Computed values

ZnGeAl (space group P4mm, no. 99) by PBE => formation enthalpy 0.2 eV per atom